an independent-particle absorption spectrum (r2SCAN+rVV10, shifted to HSE06's gap) gives B₃KS₅ (P1, no. 1) a threshold energy hν for an absorption coefficient of 1 per micron of 3.60 eV, a zero-frequency birefringence at the independent-particle level of 0.309, a polarization-dependent absorption edge shift of 0.27 eV, a zero-frequency IPA refractive index n(0) of 2.11, a high-frequency dielectric constant ε_∞ in the independent-particle approximation of 4.45 and a calculated optical absorption edge minus bandgap of 0.02 eV.
r2SCAN with independent particles and HSE06's gap, where absorption reaches 1 per μm predicts that Ga5As5H5I2BrCl2 (Pmn21) has a threshold energy hν for an absorption coefficient of 1 per micron of 2.49 eV.
r2SCAN with independent particles and HSE06's gap, where absorption reaches 1 per μm predicts that HfO₁₂Ti₅ (Cmmm, no. 65) (remark: by direct transitions alone, 0.52 eV above the indirect gap) has a threshold energy hν for an absorption coefficient of 1 per micron of 4.06 eV.
r2SCAN+U with independent particles and r2SCAN+U's gap, where absorption reaches 1 per μm gives Mo₂O₆W (P4₂/mnm, no. 136) (remark: by direct transitions alone, 0.43 eV above the indirect gap) a threshold energy hν for an absorption coefficient of 1 per micron of 1.95 eV.
r2SCAN+U with independent particles and G0W0's gap, where absorption reaches 1 per μm gives CaYFeO4 (Cmc21) (gap: G0W0, wavelength: 193, thickness: 500) a threshold energy hν for an absorption coefficient of 1 per micron of 2.96 eV.
r2SCAN with independent particles and HSE06's gap, where absorption reaches 1 per μm gives Sr3Cu2O6 (Cmmm) (remark: by direct transitions alone, 0.37 eV above the indirect gap) a threshold energy hν for an absorption coefficient of 1 per micron of 2.16 eV.
r2SCAN+D4 with independent particles and HSE06's gap, where absorption reaches 1 per μm predicts that Ge6S7 (Cmcm) (remark: by direct transitions alone, 0.09 eV above the indirect gap) has a threshold energy hν for an absorption coefficient of 1 per micron of 1.59 eV.
r2SCAN+U with independent particles and r2SCAN+U's gap, where absorption reaches 1 per μm predicts that CaMnO₃ (Cmcm, no. 63) (remark: 0.45 eV above the gap) has a threshold energy hν for an absorption coefficient of 1 per micron of 1.94 eV.
an independent-particle absorption spectrum (r2SCAN, shifted to HSE06's gap) gives Ac₂O₇PrRh (Cmcm, no. 63) (remark: by direct transitions alone, 0.12 eV above the indirect gap) a threshold energy hν for an absorption coefficient of 1 per micron of 1.25 eV.
r2SCAN with independent particles and HSE06's gap, where absorption reaches 1 per μm gives LuNbO3 (P21) (remark: by direct transitions alone, 0.04 eV above the indirect gap) a threshold energy hν for an absorption coefficient of 1 per micron of 2.23 eV.
r2SCAN with independent particles and r2SCANh's gap, where absorption reaches 1 per μm predicts that BaS₅SeSrZr₂ (Pmc2₁, no. 26) (gap: own, wavelength: 1550, thickness: 500) has a threshold energy hν for an absorption coefficient of 1 per micron of 2.00 eV.
r2SCAN with independent particles and r2SCAN's gap, where absorption reaches 1 per μm predicts that FeLiO₆Pr₂ (P2₁/c, no. 14) (gap: own, wavelength: 633, thickness: 200) (remark: by direct transitions alone, 0.13 eV above the indirect gap) has a threshold energy hν for an absorption coefficient of 1 per micron of 1.64 eV.
r2SCAN with independent particles and G0W0's gap, where absorption reaches 1 per μm predicts that BeMg₂P₂ (P6₃/mmc, no. 194) (remark: by direct transitions alone, 1.28 eV above the indirect gap) has a threshold energy hν for an absorption coefficient of 1 per micron of 3.32 eV.
r2SCAN with independent particles and HSE06's gap, where absorption reaches 1 per μm predicts that Cu₂S₄SiSn (P3₁21, no. 152) (gap: HSE06, wavelength: 589, thickness: 500) (remark: by direct transitions alone, 0.44 eV above the indirect gap) has a threshold energy hν for an absorption coefficient of 1 per micron of 2.72 eV.
r2SCAN+U with independent particles and r2SCAN+U's gap, where absorption reaches 1 per μm gives SrLaTaVO6 (Pc) (remark: by direct transitions alone, 0.31 eV above the indirect gap) a threshold energy hν for an absorption coefficient of 1 per micron of 1.77 eV.
r2SCAN+rVV10 with independent particles and HSE06's gap, where absorption reaches 1 per μm gives MgP₈Te (P2₁/m, no. 11) a threshold energy hν for an absorption coefficient of 1 per micron of 0.89 eV.